Q: What does r²SCAN give for Cs2AgAuCl6 [I4/mmm]?
A: The bulk modulus K is 18 GPa.

Q: What does r²SCAN give for tetragonal Pa<sub>2</sub>N<sub>2</sub>Po [I4/mmm, No. 139]?
A: The bulk modulus K is 86 GPa.

Task: estimate the r²SCAN+rVV10 result for monoclinic CsLuSnS<sub>4</sub> [C2/m, No. 12].
Answer: bulk modulus K 27 GPa

Task: estimate the r²SCAN result for cubic NiRuP [F-43m, No. 216].
Answer: bulk modulus K 240 GPa